DFT results

La2NiCu3Ga4 (P-4m2); r2SCAN; ε1 at 633 nm -4.9; imaginary part of the dielectric function at 633 nm 15